Computed values

Within transition-state theory on r2SCAN+rVV10, the reaction HfI4 → HfI4* (between the inhibitors) at a full inhibitor layer of bis(dimethylamino)dimethylsilane (bound by SiMe2(NMe2)2 → SiC4H12N* + C2H6N*; 1.3 per nm²) on bare (110) face of tungsten (surface cell area 1.48 nm², p = 10 Pa) (remark: not checked against measurements; from a constrained structure, not a true saddle; the inhibitors move aside, over an unknown barrier; the top may be a constrained point on the way into the layer; with estimated vibrations) is found to have a log10 of the first-order pre-exponential factor for reaction of the adsorbed species in s⁻¹ at 250 °C of 12.5 and a log10[k(250 °C)/s⁻¹] for the adsorbed precursor state reacting of 3.1.
The reaction HfCl4 → HfCl3* + Cl* at a full inhibitor layer of pivalic acid (bound by tBuCOOH → C5H9O2* + ½ H2; 3.8 per nm²), less one molecule per cell, on bare (0001) face of ruthenium (surface cell area 1.57 nm², p = 10 Pa) was studied in transition-state theory on r2SCAN+rVV10 (remark: not checked against measurements; from a constrained structure, not a true saddle; the inhibitors move aside, over an unknown barrier; the rate leaves out the wait in a deeper state, so may be far too fast; the top may be a constrained point on the way into the layer; with estimated vibrations), where its log10 of the first-order pre-exponential factor for reaction of the adsorbed species in s⁻¹ at 250 °C equals 12.4.
The reaction Ru(EtCp)2 → C14H17Ru* + H* (by C-H scission; Ru(EtCp)2 = bis(ethylcyclopentadienyl)ruthenium) at a full inhibitor layer of butylphosphonic acid (bound by BuPO3H2 + OH* → PC4H10O3* + H2O; 3.8 per nm²), less one molecule per cell, on OH-terminated disordered RuO2 layer on Ru(0001) at 3.8 OH/nm², modelling native ruthenium oxide (surface cell area 1.57 nm², p = 10 Pa) was studied in transition-state theory on r2SCAN+rVV10 (remark: not checked against measurements; a higher saddle may lie on the way; an unconfirmed saddle; one patch of a glass that a learned potential made; the reference layer relaxed to a lower form; with estimated vibrations), where its log10 of the first-order pre-exponential factor for reaction of the adsorbed species in s⁻¹ at 250 °C equals 13.5 and its log10[k(250 °C)/s⁻¹] for the adsorbed precursor state reacting equals -5.3.
The reaction Ru(tmm)(CO)3 → Ru(tmm)(CO)2* + CO (Ru(tmm)(CO)3 = tricarbonyl(trimethylenemethane)ruthenium) at a full inhibitor layer of aniline (bound by aniline + OH* → C6H6N* + H2O; 4.3 per nm²), less one molecule per cell, on amorphous InGaZnO4 with 6.9 OH per nm² (1.16 nm² cell, gas at 10 Pa) was studied in transition-state theory on r2SCAN+rVV10 (remark: not checked against measurements; a higher saddle may lie on the way; one patch of a glass that a learned potential made; the slab has a lower form; with estimated vibrations), where its log10 of the first-order pre-exponential factor for reaction of the adsorbed species in s⁻¹ at 250 °C equals 13.1 and its log10[k(250 °C)/s⁻¹] for the adsorbed precursor state reacting equals -16.3.
The reaction Si3H8 → SiH2(SiH3)* + SiH3* on amorphous HfO2 with 6.7 OH per nm² (1.19 nm² cell, gas at 10 Pa) was studied in transition-state theory on r2SCAN+rVV10 (remark: this method missed its lab check on sticking probabilities; a higher saddle may lie on the way; a lower path may exist; one patch of a glass that a learned potential made; other bonds change too; with estimated vibrations), where its log10 of the first-order pre-exponential factor for reaction of the adsorbed species in s⁻¹ at 250 °C equals 11.0 and its log10[k(250 °C)/s⁻¹] for the adsorbed precursor state reacting equals 1.2.
Within transition-state theory on r2SCAN+rVV10, the reaction Mo(cht)(CO)2* + H2 → MoH(cht)(CO)2* + H* (with that H on an atom that held the fragment) on amorphous MoO3 with 4.1 OH per nm² (a model of molybdenum's native oxide), carrying the product of Mo(cht)(CO)3 → Mo(cht)(CO)2* + CO (surface cell area 1.46 nm², p = 10 Pa) (remark: not checked against measurements; a higher saddle may lie on the way; a lower path may exist; a spin crossing wasn't calculated; one patch of a glass that a learned potential made; the adsorbed and transition states count from slightly different forms of the surface; the precursor's own reaction is doubtful; the reference surface relaxed to a lower form; the surface rearranged as it relaxed; with estimated vibrations) is found to have a log10 of the first-order pre-exponential factor for reaction of the adsorbed species in s⁻¹ at 250 °C of 11.8 and a log10[k(250 °C)/s⁻¹] for the adsorbed precursor state reacting of -6.6.
The reaction Ru(C5H5)(CO)2* + H2 → RuH(CO)2* + CpH on amorphous TiO2 with 4.1 OH per nm², carrying the product of O-H* + RuCpEt(CO)2 → O-Ru(C5H5)(CO)2* + C2H6 (1.46 nm² cell, gas at 10 Pa) was studied in transition-state theory on r2SCAN+rVV10 (remark: not checked against measurements; one patch of a glass that a learned potential made; with estimated vibrations), where its log10 of the first-order pre-exponential factor for reaction of the adsorbed species in s⁻¹ at 250 °C equals 11.7 and its log10[k(250 °C)/s⁻¹] for the adsorbed precursor state reacting equals -9.7.
Within transition-state theory on r2SCAN+rVV10, the reaction [C4H9S]* + Ru(chd)(CO)3 → [C4H9S]Ru(chd)(CO)2* + CO (Ru(chd)(CO)3 = tricarbonyl(1,3-cyclohexadiene)ruthenium) at a full inhibitor layer of butanethiol (bound by BuSH → C4H9S* + ½ H2; 6.1 per nm²) on bare (111) face of copper (surface cell area 1.48 nm², p = 10 Pa) (remark: not checked against measurements; from a constrained structure, not a true saddle; with estimated vibrations) is found to have a log10 of the first-order pre-exponential factor for reaction of the adsorbed species in s⁻¹ at 250 °C of 12.5 and a log10[k(250 °C)/s⁻¹] for the adsorbed precursor state reacting of -58.5.
Within transition-state theory on r2SCAN+rVV10, the reaction [C8H11O2Si]* + Mo(CO)6 → [C8H11O2Si]Mo(CO)5* + CO at a full inhibitor layer of trimethoxy(phenyl)silane (bound by SiPh(OMe)3 + H* → SiC8H11O2* + CH4O; 1.8 per nm²), less one molecule per cell, on amorphous Al2O3 surface with an OH density of 7.2 nm⁻² (surface cell area 1.11 nm², p = 10 Pa) (remark: not checked against measurements; one patch of a glass that a learned potential made; the slab has a lower form; with estimated vibrations) is found to have a log10 of the first-order pre-exponential factor for reaction of the adsorbed species in s⁻¹ at 250 °C of 13.0 and a log10[k(250 °C)/s⁻¹] for the adsorbed precursor state reacting of -1.1.
Within transition-state theory on r2SCAN+rVV10, the reaction O-[C6H11]* + HfCl4 → O-HfCl3* + [C6H11]Cl at a full inhibitor layer of 3-hexyne (bound by hexyne + H* → C6H11*; 3.1 per nm²), less one molecule per cell, on TiN(111), with a full layer of O in the places of the next N, and H on one O in three (1.62 nm² cell, gas at 10 Pa) (remark: not checked against measurements; from a constrained structure, not a true saddle; with estimated vibrations) is found to have a log10 of the first-order pre-exponential factor for reaction of the adsorbed species in s⁻¹ at 250 °C of 10.9 and a log10[k(250 °C)/s⁻¹] for the adsorbed precursor state reacting of -23.6.
Within transition-state theory on r2SCAN+rVV10, the reaction O-H* + HfCp(NMe2)3 → O-Hf(NMe2)3* + CpH (HfCp(NMe2)3 = (cyclopentadienyl)tris(dimethylamido)hafnium) on wurtzite-type CoO(0001) surface with a bridging OH coverage of 5.7 nm⁻² (model of the native oxide of Co) (surface cell area 1.40 nm², p = 10 Pa) (remark: this method missed its lab check on sticking probabilities; a higher saddle may lie on the way; a lower path may exist; includes a rearrangement of the surface; with estimated vibrations) is found to have a log10 of the first-order pre-exponential factor for reaction of the adsorbed species in s⁻¹ at 250 °C of 13.1 and a log10[k(250 °C)/s⁻¹] for the adsorbed precursor state reacting of 3.1.
Within transition-state theory on r2SCAN+rVV10, the reaction MoO2Cl2 → MoOCl2* + O* at a full inhibitor layer of butylphosphonic acid (bound by BuPO3H2 → PC4H10O3* + ½ H2; 5.4 per nm²), less one molecule per cell, on bare (0001) face of cobalt (surface cell area 1.47 nm², p = 10 Pa) (remark: not checked against measurements; from a constrained structure, not a true saddle; the inhibitors move aside, over an unknown barrier; the top may be a constrained point on the way into the layer; with estimated vibrations) is found to have a log10 of the first-order pre-exponential factor for reaction of the adsorbed species in s⁻¹ at 400 °C of 12.2 and a log10[k(400 °C)/s⁻¹] for the adsorbed precursor state reacting of 7.5.
The reaction O-H* + Hf(NMe2)4 → O-Hf(NMe2)3* + HNMe2 (Hf(NMe2)4 = tetrakis(dimethylamido)hafnium) at a full inhibitor layer of (dimethylamino)trimethylsilane (bound by SiMe3(NMe2) + H* → SiC3H9* + C2H7N; 2.5 per nm²) on a-Si2N2O (NH2: 1.7 nm⁻², OH: 3.4 nm⁻², NH: 3.4 nm⁻²) (surface cell area 1.18 nm², p = 10 Pa) was studied in transition-state theory on r2SCAN+rVV10 (remark: not checked against measurements; from a constrained structure, not a true saddle; its edge-sharing tetrahedra may be unusually reactive; one patch of a glass that a learned potential made; the slab has a lower form; with estimated vibrations), where its log10 of the first-order pre-exponential factor for reaction of the adsorbed species in s⁻¹ at 250 °C equals 6.0 and its log10[k(250 °C)/s⁻¹] for the adsorbed precursor state reacting equals -33.0.
The reaction [C4H7O]* + Hf(NMe2)4 → NMe2* + [C4H7O]Hf(NMe2)3* (Hf(NMe2)4 = tetrakis(dimethylamido)hafnium) at a full inhibitor layer of butanal (bound by butanal → C4H7O* + ½ H2; 5.4 per nm²), less one molecule per cell, on bare (111) face of platinum (surface cell area 1.67 nm², p = 10 Pa) was studied in transition-state theory on r2SCAN+rVV10 (remark: not checked against measurements; from a constrained structure, not a true saddle; the reference layer relaxed to a lower form; with estimated vibrations), where its log10 of the first-order pre-exponential factor for reaction of the adsorbed species in s⁻¹ at 250 °C equals 9.2 and its log10[k(250 °C)/s⁻¹] for the adsorbed precursor state reacting equals -0.4.
The reaction N-H* + Mo(PhEt)2 → N-Mo(PhEt)(PhEt·H)* (Mo(PhEt)2 = bis(ethylbenzene)molybdenum) on β-Si3N4(0001) slab carrying 6.0 OH and 6.0 NH surface groups per nm² (surface cell area 1.50 nm², p = 10 Pa) was studied in transition-state theory on r2SCAN+rVV10 (remark: this method missed its lab check on sticking probabilities; a lower path may exist; a structure isn't fully relaxed; its electronic state is in doubt; the slab has a lower form; with estimated vibrations), where its log10 of the first-order pre-exponential factor for reaction of the adsorbed species in s⁻¹ at 250 °C equals 12.8 and its log10[k(250 °C)/s⁻¹] for the adsorbed precursor state reacting equals -34.0.
Within transition-state theory on r2SCAN+rVV10, the reaction MoO2Cl2 → MoO2Cl* + Cl* (opening one of the surface's Si-Si bonds) on H-terminated Si(100)-(2×1), one H per surface dimer atom (surface cell area 1.18 nm², p = 10 Pa) (remark: this method missed its lab check on sticking probabilities; a lower path may exist; a lower, reacted state exists; a spin crossing wasn't calculated; other bonds change too; with estimated vibrations) is found to have a log10 of the first-order pre-exponential factor for reaction of the adsorbed species in s⁻¹ at 250 °C of 12.0 and a log10[k(250 °C)/s⁻¹] for the adsorbed precursor state reacting of 0.1.
Within transition-state theory on r2SCAN+rVV10, the reaction MoO2Cl2 → MoOCl2* + O* on bare (111) face of rhodium (surface cell area 0.99 nm², p = 10 Pa) (remark: this method missed its lab check on sticking probabilities; r2SCAN+rVV10's magnetism here may be an artefact; with estimated vibrations) is found to have a log10 of the first-order pre-exponential factor for reaction of the adsorbed species in s⁻¹ at 250 °C of 13.0 and a log10[k(250 °C)/s⁻¹] for the adsorbed precursor state reacting of 6.1.
The reaction [C4H9S]* + Al(iBu)3 → iBu* + [C4H9S]Al(iBu)2 (Al(iBu)3 = triisobutylaluminium) at a full inhibitor layer of butanethiol (bound by BuSH → C4H9S* + ½ H2; 5.9 per nm²), less one molecule per cell, on bare Mo(110) (1.54 nm² cell, gas at 10 Pa) was studied in transition-state theory on r2SCAN+rVV10 (remark: not checked against measurements; a structure isn't fully relaxed; from a constrained structure, not a true saddle; with estimated vibrations), where its log10 of the first-order pre-exponential factor for reaction of the adsorbed species in s⁻¹ at 250 °C equals 11.9 and its log10[k(250 °C)/s⁻¹] for the adsorbed precursor state reacting equals -26.3.
The reaction O-H* + Ru(EtCp)2 → O-Ru(EtCp)* + EtCpH (Ru(EtCp)2 = bis(ethylcyclopentadienyl)ruthenium) at a full inhibitor layer of butanethiol (bound by BuSH + OH* → C4H9S* + H2O; 5.8 per nm²), less one molecule per cell, on hexagonal La2O3(0001) surface with a hydroxyl density of 10.0 OH/nm² (surface cell area 1.20 nm², p = 10 Pa) was studied in transition-state theory on r2SCAN+rVV10 (remark: not checked against measurements; from a constrained structure, not a true saddle; the slab has a lower form; the surface has many forms, and lower ones may exist; with estimated vibrations), where its log10 of the first-order pre-exponential factor for reaction of the adsorbed species in s⁻¹ at 250 °C equals 12.8 and its log10[k(250 °C)/s⁻¹] for the adsorbed precursor state reacting equals -54.8.
Within transition-state theory on r2SCAN+rVV10, the reaction Mo(MeCp)(CO)2(NO) → Mo(MeCp)(CO)(NO)* + CO (Mo(MeCp)(CO)2(NO) = dicarbonyl(methylcyclopentadienyl)(nitrosyl)molybdenum) at a full inhibitor layer of bis(dimethylamino)dimethylsilane (bound by SiMe2(NMe2)2 + H* → SiC4H12N* + C2H7N; 2.1 per nm²) on amorphous SiO2 surface with an OH density of 4.1 nm⁻² (surface cell area 1.45 nm², p = 10 Pa) (remark: not checked against measurements; an unconfirmed saddle; one patch of a glass that a learned potential made; the slab has a lower form; with estimated vibrations) is found to have a log10 of the first-order pre-exponential factor for reaction of the adsorbed species in s⁻¹ at 250 °C of 12.0 and a log10[k(250 °C)/s⁻¹] for the adsorbed precursor state reacting of -8.3.
Within transition-state theory on r2SCAN+rVV10, the reaction Mo(cht)(CO)2* + H2 → MoH(CO)2(cht·H)* (and then MoC9H10O2 leaves to the gas) on AlN(0001), with NH2 on three in four of the top Al atoms and NH3 on the rest, carrying the product of Mo(cht)(CO)3 → Mo(cht)(CO)2* + CO (surface cell area 1.00 nm², p = 10 Pa) (remark: not checked against measurements; the polar slab has an unscreened field) is found to have a log10 of the first-order pre-exponential factor for reaction of the adsorbed species in s⁻¹ at 250 °C of 11.0 and a log10[k(250 °C)/s⁻¹] for the adsorbed precursor state reacting of -3.6.
Within transition-state theory on r2SCAN+rVV10, the reaction C6H11* + H2O → C6H12O + H* at a full inhibitor layer of 3-hexyne (bound by hexyne + H* → C6H11*; 2.7 per nm²) on amorphous WO3 with 4.1 OH per nm² (a model of tungsten's native oxide) (1.46 nm² cell, gas at 10 Pa) (remark: this method missed its lab check on layers' densities and losses; an approximate top, which may be no true saddle; one patch of a glass that a learned potential made; with estimated vibrations) is found to have a log10 of the first-order pre-exponential factor for reaction of the adsorbed species in s⁻¹ at 250 °C of 13.4 and a log10[k(250 °C)/s⁻¹] for the adsorbed precursor state reacting of -8.3.
The reaction O-H* + Ru(EtCp)(dmpd) → O-Ru(dmpd)* + EtCpH (Ru(EtCp)(dmpd) = (2,4-dimethylpentadienyl)(ethylcyclopentadienyl)ruthenium) on amorphous Ta2O5 surface with an OH density of 4.7 nm⁻² (surface cell area 1.27 nm², p = 10 Pa) was studied in transition-state theory on r2SCAN+rVV10 (remark: this method missed its lab check on sticking probabilities; one patch of a glass that a learned potential made; the saddle may be that of another motion; the slab has a lower form), where its log10 of the first-order pre-exponential factor for reaction of the adsorbed species in s⁻¹ at 250 °C equals 12.4 and its log10[k(250 °C)/s⁻¹] for the adsorbed precursor state reacting equals -1.4.
The reaction Si-H* + MoOCl4 → Si-Cl* + MoHOCl3 on H/Si0.5Ge0.5(100)-(2×1) (two H per dimer, one on each atom) (surface cell area 1.22 nm², p = 10 Pa) was studied in transition-state theory on r2SCAN+rVV10 (remark: this method missed its lab check on sticking probabilities; a higher saddle may lie on the way; a lower path may exist; an electron probably moves on adsorption; one random arrangement of the alloy), where its log10 of the first-order pre-exponential factor for reaction of the adsorbed species in s⁻¹ at 250 °C equals 11.9 and its log10[k(250 °C)/s⁻¹] for the adsorbed precursor state reacting equals 3.8.